Computed values

Calculations on Hf₂SiPTe₂ (#115) with r2SCAN+D3(BJ) yield a lowest optical phonon at the zone centre (negative if imaginary) of 60.99 cm⁻¹. With DFT-PBEsol, we obtain for CoNi₅ (#123) (-1.6% uniaxial strain along [110]) a lowest optical phonon at the zone centre (negative if imaginary) of 110.6 cm⁻¹.